r2SCAN run on Ru2AlSi (P4/mmm), Cu substituting for Ru, 1 in 16 finished: electronic density of states near the Fermi level (within about 0.4 eV) = 0.262 states/eV per atom
vdW-DF-C09 run on TiAl2 (C2/m), Pb substituting for Ti, 1 in 18 finished: electronic density of states near the Fermi level (within about 0.4 eV) = 0.508 states/eV per atom
N12 run on Co₂AgCu (P3m1, trigonal), substitutional magnesium impurity at the copper site (Mg_{Cu}) (next to 3 Ag and 9 Cu), 11.1% Mg substitution finished: electronic density of states near the Fermi level (within about 0.4 eV) = 0.796 states/eV per atom, spin polarisation of the electronic states near the Fermi level = -57.14 %, net spin magnetization integrated over the cell = 27.61 Bohr magnetons, highest spin moment of any atom = 1.608 Bohr magnetons
optB88-vdW run on CaLaSe2 (I41/amd) finished: electronic density of states near the Fermi level (within about 0.4 eV) = 0.344 states/eV per atom
PBEsol run on Sr₂AuGe₃ (Fmmm, orthorhombic), substitutional cadmium impurity at the gold site (Cd_{Au}), substituted fraction x = 1/4 finished: electronic density of states near the Fermi level (within about 0.4 eV) = 0.291 states/eV per atom
HSE06 run on ScPtGe (Pnma, orthorhombic), substitutional palladium impurity at the platinum site (Pd_{Pt}), substituted fraction x = 1/8 finished: electronic density of states near the Fermi level (within about 0.4 eV) = 0.303 states/eV per atom
SOGGA11 run on VMoC (P3m1, trigonal) finished: electronic density of states near the Fermi level (within about 0.4 eV) = 0.521 states/eV per atom, G_Hill = 135.6 GPa, Young's modulus (Voigt–Reuss–Hill average) = 338.2 GPa, elastic constant C11 = 451.7 GPa, elastic constant C12 = 98.95 GPa, elastic constant C13 = 121.1 GPa
LDA run on CaCuBN (P4/nmm, tetragonal), neutral vacant copper site (Va_{Cu}), supercell of 32 atoms finished: electronic density of states near the Fermi level (within about 0.4 eV) = 0.277 states/eV per atom
HSE03 run on Ag₂In (P6̄2m, hexagonal), substitutional cadmium impurity at the indium site (Cd_{In}) (site 1 of 2), 11.1% Cd substitution (remark: doubtful: the k-mesh, or the interpolation on it, may be too coarse) finished: electronic density of states near the Fermi level (within about 0.4 eV) = 0.234 states/eV per atom
HISS run on MgPtPdAg (Pmmm, orthorhombic), neutral palladium-on-platinum antisite defect (Pd_{Pt}), supercell of 32 atoms finished: electronic density of states near the Fermi level (within about 0.4 eV) = 0.251 states/eV per atom
r²SCAN+D3(BJ) run on C49 titanium disilicide, substitutional molybdenum impurity at the titanium site (Mo_{Ti}), 10% Mo substitution finished: electronic density of states near the Fermi level (within about 0.4 eV) = 0.312 states/eV per atom
rMS-RPBEl run on La₃Pt₂In₃ (P6̄2m, hexagonal), neutral platinum-on-lanthanum antisite defect (Pt_{La}), supercell of 24 atoms finished: electronic density of states near the Fermi level (within about 0.4 eV) = 0.655 states/eV per atom
vdW-DF3-opt1 run on Pt₂Bi₃Te (P3̄, trigonal) finished: electronic density of states near the Fermi level (within about 0.4 eV) = 0.470 states/eV per atom
PBEsol run on Sc₂Zr₃N₄ (P3̄m1, trigonal), substitutional bismuth impurity at the scandium site (Bi_{Sc}), substituted fraction x = 1/8 finished: electronic density of states near the Fermi level (within about 0.4 eV) = 0.391 states/eV per atom
HISS run on La4GaSn3 (Pmm2), Si substituting for Ga, 1 in 4 finished: electronic density of states near the Fermi level (within about 0.4 eV) = 0.617 states/eV per atom
r²SCAN+SOC run on WMo3C4 (Pmn21), neutral Mo-on-W antisite, 32-atom cell finished: electronic density of states near the Fermi level (within about 0.4 eV) = 0.199 states/eV per atom